Calculations on SiMe2(NMe2)2 adsorbed on amorphous HfO2 with 6.7 OH per nm² (coverage 0.84 per nm², intact) with r2SCAN+rVV10 (remark: one small patch, and a learned potential made the glass) yield a shortest bond from adsorbate N to surface Hf of 2.66 Å, a largest change in Si-N bond length on adsorption of 0.090 Å, a largest change in C-N bond length on adsorption of 0.031 Å and a largest change in Si-C bond length on adsorption of -0.018 Å.